[GGA-PBE] Ni2GaSb (Pmn2_1), (100) slab, 7.3 Å film (remark: doubtful: it includes the strain energy of another functional's geometry): surface energy = 1.07 J m⁻²
[SevenNet-0+D3(BJ) (machine-learned potential)] ZnTlGaO4 (R3m): lowest zone-center optical phonon frequency (negative if imaginary) = 69.65 1/cm
[PBEsol+D3(BJ)] NaBiF4 (R-3m): computed lowest direct band-gap energy E_dir = 4.275 eV
[HSE06@PBE] LiCaN (Pnma), (010) slab, 3.6 Å film: computed lowest direct band-gap energy E_dir = 1.313 eV